Computed values

Task: estimate the r2SCAN meta-GGA result for an O atom (bonded to 2 Ga and 1 Zn; 2.71 Å from the defect) at an O vacancy holding two H (charge +2; as one H on metal and a hydroxyl; the missing O was bonded to 1 Ga and 3 Zn; nearest metals Ga at 1.7 Å, Zn at 2.1 Å, Zn at 2.3 Å, Zn at 2.9 Å and Ga at 3.4 Å) in amorphous Ga-Zn oxide (Ga:Zn = 1:2) (remark: not checked against measurements; a learned potential made the glass; without the cell's charged background, about 0.2 eV higher per unit of positive charge; with the core hole its sign may differ).
Answer: initial-state O 1s core-level binding energy shift relative to the O average in the defect-free film 0.74 eV and initial-state ΔBE(O 1s) vs. the same atom without the defect 0.48 eV

Task: estimate the r2SCAN meta-GGA result for an O atom (bonded to 2 Ga and 1 Zn; 3.44 Å from the defect) at interstitial H (charge +1; as a hydroxyl; nearest metals Ga at 2.3 Å, Ga at 2.6 Å, Ga at 2.7 Å, Ga at 3.1 Å and Ga at 3.3 Å) in a-GaZnO (Ga:Zn = 2:1) (remark: not checked against measurements; a learned potential made the glass; includes a lasting rearrangement of the glass; without the cell's charged background, about 0.2 eV higher per unit of positive charge; with the core hole its sign may differ).
Answer: initial-state O 1s core-level binding energy shift relative to the O average in the defect-free film 0.28 eV and initial-state ΔBE(O 1s) vs. the same atom without the defect 0.08 eV

Task: estimate the r2SCAN meta-GGA result for an O atom (bonded to 2 Ga; 1.78 Å from the defect) at interstitial H (charge +1; as a hydroxyl; nearest metals Ga at 2.5 Å, Ga at 2.6 Å, In at 2.8 Å, Ga at 2.8 Å and In at 2.9 Å) in a-InGaO (In:Ga = 1:5) (remark: not checked against measurements; a learned potential made the glass; without the cell's charged background, about 0.2 eV higher per unit of positive charge; with the core hole its sign may differ).
Answer: initial-state O 1s core-level binding energy shift relative to the O average in the defect-free film -0.55 eV and initial-state ΔBE(O 1s) vs. the same atom without the defect 0.26 eV

Q: What does r2SCAN meta-GGA give for an O atom (bonded to 1 In and 2 Ga; to 3 Ga without the defect; 3.01 Å from the defect) at an O vacancy holding one H (charge +1; as H on metal; the missing O was bonded to 1 In and 2 Ga; nearest metals Ga at 1.8 Å, Ga at 2.2 Å, In at 3.3 Å, In at 3.4 Å and Ga at 3.5 Å) in amorphous indium gallium zinc oxide with an atomic ratio of In:Ga:Zn = 1:2:1 (remark: not checked against measurements; a learned potential made the glass; without the cell's charged background, about 0.2 eV higher per unit of positive charge; with the core hole its sign may differ)?
A: The initial-state O 1s core-level binding energy shift relative to the O average in the defect-free film is -0.14 eV and the initial-state ΔBE(O 1s) vs. the same atom without the defect is -0.20 eV.